DFT results

1. F-doped Σ3 (112)[1$\bar{1}$0] symmetric tilt grain boundary in bcc Mo, areal solute density 1/0.73 nm⁻²: GGA-PBEsol (remark: the same calculation in r2SCAN missed its lab check) solute segregation energy to the lowest-energy site from a substitutional site in bulk Mo (negative if bound) -0.82 eV